DFT results

formula; space group; method; remark; hole mass (harmonic mean over directions) [m_e]
Mg3SSeTe; No. 44; DFT (PBE); doubtful; 0.720